Computed values

We ran DD-r2SCANH on 10H-ZnS (P63mc) ((11-20) plane strained biaxially by +1.5%, remaining dimensions unchanged) and found that its theoretical smallest direct gap is 3.775 eV. Measurements on unstrained ZnS (sphalerite, F-43m) find a band gap of 3.7 eV (0 K). We ran r²SCAN on CrB-type WB (+1.2% uniaxial strain parallel to [010]) (remark: without LO-TO splitting) and found that its top optical phonon is 688 cm-1. We ran optPBE-vdW on Ti3Pd (Cmcm) and found that its volume is 16.5 Å³/atom. We ran r²SCAN on Ga2AlN2As (P3m1) (at 6 GPa) and found that its change in volume is -4.225 %. We ran DFT-LDA on MoInO4 (I41md) and found that its density of states within about 0.4 eV of the Fermi level is 0.487 states/eV per atom, its spin polarisation near the Fermi level is 6.84 % and its largest spin moment on one atom is 0.223 μB. When Hf3Si2 (P4/mbm) (+0.5% biaxial strain parallel to (001)) is calculated with GGA-PBEsol, the density of states within about 0.2 eV of the Fermi level is 0.701 states/eV per atom, the energy relative to the unstrained cell is 0.646 meV/atom and the mean in-plane stress, positive in tension is 1.174 GPa. We ran r²SCAN on Rb2InH5 (I4mm) and found that its lowest optical phonon at the zone centre (negative if imaginary) is -225.5 cm⁻¹, its mean electronic relative permittivity is 2.802 and its long-wavelength refractive index (mean over directions) is 1.674. When Ge6S5Se (P-3m1) is calculated with HSE, the volume is 20.1 Å³/atom. We ran PET-OMat-S (machine-learned potential) on AgGaSe2 (P-4m2) (+2.4% uniaxial strain parallel to [110]) and found that its mean lattice thermal conductivity at 300 K is 2.011 W/(m K), its lattice thermal conductivity across the c axis at 300 K is 2.255 W/(m K), its lattice thermal conductivity along the c axis at 300 K is 1.523 W/(m K) and its mean lattice thermal conductivity at 300 K with a single isotope of each element is 2.024 W/(m K). When unstrained AgGaSe2 (I-42d) is measured, the thermal conductivity is 1.1 W/(m K) (single crystal, in the basal plane) and the thermal conductivity is 1 W/(m K) (single crystal, along c). When unstrained AgGaSe2 (chalcopyrite, I-42d) is measured, the thermal conductivity is 1 W/(m K). We ran SevenNet-l3i5+D3(BJ) (machine-learned potential) on Cd6HgSe3Te4 (R3m) and found that its energy of formation is -0.39 eV/atom. We ran GGA-PBEsol on Cr3MnSn2 (P4mm) (remark: without LO-TO splitting) and found that its top optical phonon is 314 cm-1. When Cd2Pb2PSb3 (C2) is calculated with HISS, the volume is 33.1 Å³/atom. When BeO (P42/mnm) (ε = +4.5% along [100], all other strain components zero) is calculated with MACE-MPA-0+D3(BJ) (machine-learned potential), the energy relative to the unstrained cell is 14.89 meV/atom and the uniaxial stress, positive in tension is 14.44 GPa. When Sc2SSeTe (P21/m) is calculated with r2SCAN+D3(BJ), the energy of formation is -1.84 eV/atom. We ran LC-ωPBE on Cd3BeS3Te (R3m) and found that its bulk modulus is 69 GPa. We ran PET-MAD-S 1.6 (machine-learned potential) on In6N2P3As (P3m1) and found that its energy of formation is -0.13 eV/atom. When LaIrGa3 (I4mm) is calculated with GGA-PBEsol, the density of states within about 0.2 eV of the Fermi level is 0.578 states/eV per atom. We ran rVV10 on CaGeBr4 (C2/m) (remark: doubtful) and found that its hole mass (harmonic mean over directions) is 1.012 m_e. When P4Se3 (Pnma) (constrained to the As4Se3 lattice) is calculated with HSE06+D3(BJ) (remark: without LO-TO splitting), the top optical phonon is 514 cm-1. When ScAsO4 (P21/c) is calculated with GGA-PBEsol, the theoretical band gap is 1.92 eV. When In2GaAlP3Sb (Cm) is calculated with SG4, the energy of mixing from In3AlP3Sb and Ga3AlP3Sb in the R3m structure is 10.70 meV/atom. We ran r²SCAN on Nb2MoCo (P4/mmm) (+3.6% uniaxial strain parallel to [001]) and found that its net moment is 0.34 μB/atom. We ran B3PW91 on PbSnSSe (R3m) and found that its theoretical band gap is 0.70 eV. When ZrRh2Ag (P4/mmm) is calculated with GGA-PBEsol, the theoretical band gap is 0.00 eV. When CaZnBr2 (R-3m) is calculated with GGA-PBEsol, the theoretical smallest direct gap is 2.447 eV. When Zr2SSeTe2 (P3m1) is calculated with r2SCAN+D3(BJ), the energy of formation is -1.21 eV/atom. When L12 Ag3In is calculated with PET-MAD-S 1.6 (machine-learned potential) (remark: without LO-TO splitting), the top optical phonon is 145 cm-1. We ran r²SCAN on LiAgS (Cmme) and found that its mean electron mass is 0.47 m_e. We ran WC on Sc6Se5S (P-62m) and found that its density of states within about 0.4 eV of the Fermi level is 0.697 states/eV per atom. When CaSn3Se4 (Cmmm) is calculated with HSE, the theoretical band gap is 0.00 eV. When Cu3ScAl2O6 (C2/m) is calculated with r²SCAN, the mean electron mass is 0.70 m_e. When HZnOF (Pnma) (strained +1.5% in shear between [100] and [010]) is calculated with MN12-SX, the theoretical band gap is 4.58 eV. In experiments on unstrained HZnOF (Pna21), the optical gap is 3.6 eV (298 K, direct transition assumed, UV-Vis Tauc plot).